DFT results

LDA gives a two-dimensional structure of NbSeTe a D(E) averaged from about 0.2 eV below to about 0.2 eV above E_F of 1.040 states/eV per atom.

r²SCAN+rVV10 predicts that a two-dimensional structure of tantalum diselenide has a D(E) averaged from about 0.2 eV below to about 0.2 eV above E_F of 0.577 states/eV per atom.

r²SCAN+D3(BJ) predicts that a sheet of ErHCl (two layers, parallel, Cl over H) has a D(E) averaged from about 0.2 eV below to about 0.2 eV above E_F of 2.081 states/eV per atom, a spin polarization near the Fermi level of -97.15 %, a largest local magnetic moment (spin contribution) of 2.789 μ_B and a bilayer E_bind per unit area of 0.236 J/m^2.

LDA gives a sheet of HfBiTe (two layers, turned 180°, Te over Hf) a D(E) averaged from about 0.2 eV below to about 0.2 eV above E_F of 0.455 states/eV per atom and a bilayer E_bind per unit area of 0.350 J/m^2.

HSE06+D3(BJ) predicts that a sheet of Co2AsTe2 has a D(E) averaged from about 0.2 eV below to about 0.2 eV above E_F of 0.159 states/eV per atom.

r2SCAN gives a two-dimensional structure of SnAsSe3 (2L, θ = 180°, Se atop Se) a D(E) averaged from about 0.2 eV below to about 0.2 eV above E_F of 0.483 states/eV per atom.

v2-sregTM gives a sheet of TaNbCSe2 (two layers, turned 180°, Se over Nb) a D(E) averaged from about 0.2 eV below to about 0.2 eV above E_F of 0.230 states/eV per atom.

vdW-DF gives a two-dimensional structure of Ni2AsSe2 (bilayer, one layer rotated by 180°, Se directly above As) a D(E) averaged from about 0.2 eV below to about 0.2 eV above E_F of 0.540 states/eV per atom.